{"compound": "triclinic K2MnSi3O8", "space_group": "P1", "method": "HSE06 hybrid DFT", "computed energy band gap [eV]": 4.0}
{"compound": "RbTl2MoF6", "space_group": "P21/c", "method": "HSE06 hybrid DFT", "computed energy band gap [eV]": 3.1}
{"compound": "trigonal PuCuZnP2", "space_group": "P3m1", "method": "HSE06 hybrid DFT", "computed energy band gap [eV]": 0.2}
{"compound": "orthorhombic V4C2P", "space_group": "Cmcm", "method": "r2SCAN meta-GGA", "computed energy band gap [eV]": 0.0}
{"compound": "monoclinic CsReBr6", "space_group": "C2/c", "method": "HSE06 hybrid DFT", "computed energy band gap [eV]": 0.4}
{"compound": "triclinic C21H14BrClN2", "space_group": "P-1", "method": "r²SCAN+rVV10", "computed energy band gap [eV]": 3.3}
{"compound": "tetragonal La2Pt3AuSb4", "space_group": "P-4m2", "method": "r2SCAN meta-GGA", "computed energy band gap [eV]": 0.0}
{"compound": "orthorhombic Yb2Fe3O7", "space_group": "Cmc21", "method": "r²SCAN+U", "computed energy band gap [eV]": 0.0}
{"compound": "monoclinic TlCeNbO5", "space_group": "C2/c", "method": "HSE06 hybrid DFT", "computed energy band gap [eV]": 3.5}
{"compound": "monoclinic Cu3CrF8", "space_group": "C2", "method": "HSE06 hybrid DFT", "computed energy band gap [eV]": 0.1}
{"compound": "tetragonal ZrAl2Si", "space_group": "I-4m2", "method": "r2SCAN meta-GGA", "computed energy band gap [eV]": 0.0}
{"compound": "rhombohedral VMoF6", "space_group": "R-3", "method": "HSE06 hybrid DFT", "computed energy band gap [eV]": 2.7}
{"compound": "orthorhombic MnPa2S6", "space_group": "Pnnm", "method": "HSE06 hybrid DFT", "computed energy band gap [eV]": 2.0}
{"compound": "orthorhombic Mn2TaO5", "space_group": "Cmcm", "method": "HSE06 hybrid DFT", "computed energy band gap [eV]": 0.0}
{"compound": "rhombohedral B3N3H3F3", "space_group": "R-3c", "method": "HSE06 hybrid DFT", "computed energy band gap [eV]": 7.0}
{"compound": "monoclinic C14H14Cu2I2N4", "space_group": "C2/c", "method": "r²SCAN+rVV10", "computed energy band gap [eV]": 1.1}
{"compound": "trigonal Rb3PbNp2O9", "space_group": "P-3m1", "method": "r²SCAN+U", "computed energy band gap [eV]": 0.7}
{"compound": "tetragonal Hf5CN4", "space_group": "I4/m", "method": "HSE06 hybrid DFT", "computed energy band gap [eV]": 0.0}
{"compound": "Zr2Ir2BiAs", "space_group": "Pm", "method": "HSE06 hybrid DFT", "computed energy band gap [eV]": 0.8}
{"compound": "orthorhombic CePtIn4", "space_group": "Cmcm", "method": "r2SCAN meta-GGA", "computed energy band gap [eV]": 0.0}
{"compound": "trigonal RbZnRuBr6", "space_group": "P312", "method": "HSE06 hybrid DFT", "computed energy band gap [eV]": 1.8}
{"compound": "rhombohedral Tl2AgSn3S8", "space_group": "R3m", "method": "HSE06 hybrid DFT", "computed energy band gap [eV]": 0.0}
{"compound": "monoclinic Cs3U2NpSe6", "space_group": "C2/m", "method": "HSE06 hybrid DFT", "computed energy band gap [eV]": 0.5}
{"compound": "trigonal K3Cu2FeF9", "space_group": "P-3m1", "method": "HSE06 hybrid DFT", "computed energy band gap [eV]": 0.2}